Simulation summary

We ran DFT-PBEsol on BaPd2CTe (P4mm) (-2% biaxial strain in the (001) plane) and found that its density of states within about 0.2 eV of the Fermi level is 0.407 states/eV per atom, its energy relative to the unstrained cell is 6.084 meV/atom and its mean in-plane stress, positive in tension is -2.410 GPa.

We ran DFT-PBEsol on CaS₃ (Pmm2) (remark: doubtful) and found that its density of states within about 0.2 eV of the Fermi level is 0.158 states/eV per atom.

We ran DFT-PBE on C15 TaV₂ (remark: doubtful: the average over energy may be far from the value at the Fermi level itself, and can even change the other way) and found that its density of states within about 0.2 eV of the Fermi level is 1.365 states/eV per atom.

We ran DFT (LDA) on TiTaNbMo3 (Cmm2) (+0.75% shear strain between [001] and [010]) and found that its density of states within about 0.2 eV of the Fermi level is 0.894 states/eV per atom, its energy relative to the unstrained cell is 0.281 meV/atom and its shear stress is 0.765 GPa.

When Ti₃MoSi₃Ge (Pm) (under biaxial strain of -2% in the (001) plane) is calculated with DFT-PBE, the density of states within about 0.2 eV of the Fermi level is 0.572 states/eV per atom.

We ran DFT-PBEsol on TaVSe₅ (I4mm) and found that its density of states within about 0.2 eV of the Fermi level is 0.662 states/eV per atom, its spin polarisation near the Fermi level is 2.59 % and its largest spin moment on one atom is 0.085 μB.

We ran DFT-r2SCAN on Pt₃PdGe₂Si₂ (Pm) (biaxially strained by +1.5% in the (010) plane, cell otherwise fixed) and found that its density of states within about 0.2 eV of the Fermi level is 0.262 states/eV per atom, its energy relative to the unstrained cell is 7.624 meV/atom and its mean in-plane stress, positive in tension is 5.054 GPa.

We ran DFT (LDA) on Hf₂Ti₂CN₃ (R3m) and found that its density of states within about 0.2 eV of the Fermi level is 0.332 states/eV per atom.

When HfSn2 (P6222) is calculated with r2SCAN+SOC, the density of states within about 0.2 eV of the Fermi level is 0.388 states/eV per atom.

When ZnGeAl (P4mm) is calculated with DFT (LDA), the density of states within about 0.2 eV of the Fermi level is 0.382 states/eV per atom and the mean Fermi velocity is 11.23 10⁵ m/s.

We ran DFT-PBE on Mg₂CdZnSe₄ (P4/mmm) (under biaxial strain of -1.5% in the (110) plane) (remark: doubtful) and found that its density of states within about 0.2 eV of the Fermi level is 0.107 states/eV per atom.

We ran DFT-PBEsol on TiOHCl (Pmm2) (under biaxial strain of +0.8% in the (001) plane) and found that its density of states within about 0.2 eV of the Fermi level is 0.418 states/eV per atom, its mean Fermi velocity is 2.240 10⁵ m/s, its spin polarisation near the Fermi level is -5.53 %, its largest spin moment on one atom is 0.867 μB, its energy relative to the unstrained cell is 0.604 meV/atom and its mean in-plane stress, positive in tension is 1.220 GPa.

When ZrHfGe₂Si₂ (C2) is calculated with DFT (LDA), the density of states within about 0.2 eV of the Fermi level is 0.315 states/eV per atom.

We ran GFN1-xTB (tight binding) on SnGe9 (Imm2) (+1.6% uniaxial strain along [001]) and found that its density of states within about 0.2 eV of the Fermi level is 0.030 states/eV per atom, its energy relative to the unstrained cell is 1.279 meV/atom and its uniaxial stress, positive in tension is 1.040 GPa.

When Ag2CdTiO4 (P-3m1) is calculated with PW91, the density of states within about 0.2 eV of the Fermi level is 0.876 states/eV per atom.

We ran LAK on NbTa₅IrPt (Pmm2) (under biaxial strain of -1% in the (100) plane) and found that its density of states within about 0.2 eV of the Fermi level is 0.670 states/eV per atom.

We ran DFT-PBEsol on La2ScTa (Pmm2) (on the lattice of La2ScV) and found that its density of states within about 0.2 eV of the Fermi level is 1.678 states/eV per atom and its mean Fermi velocity is 2.036 10⁵ m/s.

When TiPtSe₄ (P-3m1) is calculated with MS2, the density of states within about 0.2 eV of the Fermi level is 0.223 states/eV per atom.

We ran DFT (LDA) on CrNbC₂ (R-3m) and found that its density of states within about 0.2 eV of the Fermi level is 0.756 states/eV per atom, its mean Fermi velocity is 2.703 10⁵ m/s, its spin polarisation near the Fermi level is 35.10 % and its largest spin moment on one atom is 1.323 μB.

We ran DFT-PBE on CeSi (Pnma) (-1% [010] uniaxial strain) and found that its density of states within about 0.2 eV of the Fermi level is 2.851 states/eV per atom, its spin polarisation near the Fermi level is 53.83 %, its largest spin moment on one atom is 0.655 μB, its energy relative to the unstrained cell is 0.691 meV/atom and its uniaxial stress, positive in tension is -0.968 GPa.

When TaRu (P4/mmm) is calculated with DFT-PBEsol, the density of states within about 0.2 eV of the Fermi level is 1.005 states/eV per atom and the mean Fermi velocity is 4.884 10⁵ m/s.

We ran DFT-PBEsol on VFe₂Al (Fm-3m) (-4.5% [001] uniaxial strain) (remark: doubtful) and found that its density of states within about 0.2 eV of the Fermi level is 0.123 states/eV per atom.

We ran DFT-PBEsol on Na₄Ca₂CS₂ (P4/mmm) and found that its density of states within about 0.2 eV of the Fermi level is 0.974 states/eV per atom.

When Nb₃W₂Mo₂ (Fmm2) (under biaxial strain of +1.5% in the (001) plane) is calculated with LAK, the density of states within about 0.2 eV of the Fermi level is 0.642 states/eV per atom.